According to DFT-PBEsol, a Ni3Pd2(001) slab in Immm, orthorhombic (thickness t = 6.6 Å) has a work function of 4.7 eV.